DFT results

1. tetragonal CaTi<sub>2</sub>Ir<sub>2</sub> (I4/mmm), pressure: 5 GPa: SevenNet-l3i5 (machine-learned potential) softest optical mode frequency at q = 0 (negative if unstable) 74.70 cm⁻¹
2. tetragonal CdPb<sub>4</sub>Te<sub>5</sub> (I4/mmm): DFT-PBEsol compression modulus 45 GPa